Calculated properties

When NiSeO4 in Pmn2_1 is calculated with r2SCAN+U, the maximum spin moment within an atomic sphere is 1.73 μ_B and the stabilization energy of the best altermagnetic state over the best competing magnetic state is -5.2 meV per magnetic atom.